First-principles data

We ran r2SCAN meta-GGA on a Ga atom (bonded to 4 O; 2.70 Å from the defect) at an O vacancy with one H 3.9 Å away (charge -1; as H on metal; the missing O was bonded to 2 In and 1 Ga; the metals nearest to the vacant site are In at 1.6 Å, In at 2.0 Å, In at 2.9 Å, In at 3.5 Å and Ga at 3.5 Å) in low-density amorphous InGaZnO4 (5.24 g/cm³) (remark: not checked against measurements; a learned potential made the glass; metals trap two of the electrons, and in HSE06 such forms are almost never as stable as charge +1; without the cell's charged background, about 0.2 eV higher per unit of positive charge; with the core hole its sign may differ) and found that its initial-state ΔBE(Ga 1s) vs. the Ga mean in the defect-free film is -0.15 eV and its initial-state Ga 1s core-level binding energy shift relative to the same atom in the defect-free structure is -0.69 eV.
When the point defect Ta(Al) in InAlP2 (space group No. 115) is calculated with r2SCAN meta-GGA, the net atomic charge of Ta from Bader analysis, defect charge state +2 is 1.75 e, the net atomic charge of Ta from Bader analysis, defect charge state +1 is 1.60 e and the net atomic charge of Ta from Bader analysis, defect charge state 0 is 1.43 e.
We ran PBEsol on rescaled r²SCAN geometries on a free-standing (101) nanofilm (thickness 1.12 nm) of copper dialuminide (space group No. 140) (18 atomic layers, both faces Al-terminated and cut 0.34 Å above the next Cu layer, with 4.3 N atoms/nm² adsorbed in an ordered layer on the top face) (remark: not checked against measurements; partly reconstructed from the ideal cut; for the clean film: partly reconstructed from the ideal cut) and found that its surface binding energy per adsorbed N atom with respect to ½ N2 (negative if favourable, not ZPE-corrected) is -0.86 eV.
We ran DFT (PBEsol) on the band of the bend of CH bonded to two C and Ru (mixed with the C-C stretch of CH bonded to two C and Ru; the 3rd highest in wavenumber of 6 such; 2 modes per cell) at the reacting site after the step RuCp2 → Ru(C5H5)* + C5H5* on adsorbate-free Ir(111) (1.0 nm² cell) (remark: not checked against measurements; the product may have lower forms) and found that its IR intensity per cell with the field normal to the surface is 0.7 km/mol.
We ran ωB97M-V/SMD//B3LYP-D4 on the aqueous oxidation of the Ge-Si bond of GeH3-SiH3 (a cluster model of SiGe) by H2O2 with HF (3 further explicit waters, etchant at 1 mol/L, its parts already together, multistep oxidation) (remark: this method missed its lab check; ωB97M-V's barriers for Ge and SiGe are far above those from measured etch rates) and found that its ΔG‡ at 25 °C (maximum rise in G from the reactants or any prior minimum) is 128.4 kJ mol⁻¹ and its log10(k_Eyring/s⁻¹) per bond at 25 °C with 1 mol/L pre-associated etchant is -9.7.
We ran DD-r²SCAN on the point defect F(i) in cubic indium oxide (net spin 2 μB at charge +1 and 1 μB at charge 0) (remark: the same atoms are lower as another defect) and found that its mass-weighted displacement ΔQ between charge states +1 and 0 is 3.22 amu^½ Å and its largest atomic displacement between the +1 and 0 charge states is 0.19 angstrom.
When the reaction MoO2(acac)2* → MoO2(CH3C(O)CC(CH3)O)(acac)* + H* on Mo(110) precovered with 4.6 H per nm² (1.75 nm² cell, acac: acetylacetonate) is calculated with harmonic transition-state theory on optB88-vdW//rev-vdW-DF2 (remark: the same calculation in rev-vdW-DF2 missed its lab check on clean surfaces' barriers; an adsorbed state may be short-lived; may be too fast, as any rise to the separated fragments isn't counted), the log10(k1/s⁻¹), forward step, T = 200 °C is 5.9, the log10(k1/s⁻¹), forward step, T = 300 °C is 7.2 and the log10(k1/s⁻¹), forward step, T = 400 °C is 8.1.
We ran dielectric-dependent r²SCAN hybrid on r²SCAN geometries on Ge_Si at the 60° perfect dislocation in silicon (space group No. 227) (Burgers vector 1/2⟨110⟩, line along ⟨110⟩, glide plane (111), core structure: glide set, with a 5/7 ring and its core atoms paired along the line, one defect per 15.4 Å of line) (remark: the same calculation in r2SCAN missed its lab check) and found that its dislocation binding energy of the defect with charge 0, positive if attractive is 0.16 eV.
When the [WO(C2H3O2)(OH)2(H2O)2] species in an aqueous medium (octahedral, doublet, ligand bound by 1 carboxyl O; ligand, in any protonation state: acetate) is calculated with B3LYP-D4/C-PCM with 12 explicit outer waters, the ⟨r(W–O_carboxyl)⟩ is 2.101 angstrom, the mean bond length ⟨W–O_oxo⟩ is 1.725 angstrom, the mean bond length ⟨W–OH⟩ is 1.968 angstrom, the mean W–O(water) bond distance is 2.207 angstrom, the number of hydrogen bonds accepted from the solute by outer-shell water molecules is 4 and the total number of HBs accepted from the outer solvating waters is 5.
We ran ωB97M-V//ωB97X-D3(BJ) on the reactant complex of the gas-phase oxidative addition Pt(CH3)2(CO) + SiH2Cl2 → PtH(SiHCl2)(CH3)2(CO) (singlet) (remark: not checked against measurements) and found that its enthalpy relative to the separated reactants at 298 K is -49.0 kJ mol⁻¹.
When the point defect Ni(Zr) in baddeleyite (zirconia) (charge 0, spin 1, about C1 symmetry, nucleus: O with 3 Zr at 2.03 to 2.18 Å, 4.52 Å from the atom with the most spin) is calculated with HSE06 hybrid DFT (remark: a lower, rearranged state exists), the ¹⁷O principal hyperfine coupling constant (smallest in magnitude) is -0.05 MHz, the ¹⁷O HFC principal value Aii (second largest in magnitude) is 0.10 MHz, the ¹⁷O A-tensor eigenvalue of largest magnitude is -7.64 MHz and the core-polarization contribution to the ¹⁷O isotropic hyperfine coupling constant is 2.05 MHz.
We ran LAK on r²SCAN geometries on an O atom (bonded to 3 Ga; 3.50 Å from the defect) at interstitial H (charge +1; as a hydroxyl; nearest metals Ga at 2.3 Å, Ga at 2.4 Å, Ga at 2.4 Å, Ga at 2.5 Å and Ga at 2.9 Å) in amorphous form of Ga2O3 (remark: such values missed their lab check; a learned potential made the glass) and found that its electric quadrupole coupling constant C_Q of the O-17 nucleus is 5.96 MHz.